Simulation summary

diamond cubic silicon, defect pair of Te at a substitutional site and Ga at a substitutional site, in its lowest form at each charge by HSE06 (remark: a charge isn't stable at this strain) → defect level (+1/0) above Ev with -2% biaxial strain in the (001) plane, in the energetically preferred orientation 0.918 eV, defect level (+1/0) above Ev with +2% biaxial strain in the (001) plane, in the energetically preferred orientation 0.880 eV
zinc-blende GaAs [F-43m], B on Ga's site next to Ga on As's site, in its lowest form at each charge by HSE06 (remark: the spin is unsure; it may have changed its form; a charge isn't stable at this strain) → defect level (+1/0) above Ev with -2% biaxial strain in the (001) plane, in the energetically preferred orientation -0.010 eV